Calculated properties

β-ZrSi [Cmcm], +2.4% uniaxial strain along [010] by HLE17 → density of states within about 0.2 eV of the Fermi energy 0.311 states/eV per atom, mean magnitude of the group velocity on the Fermi surface 4.670 10⁵ m/s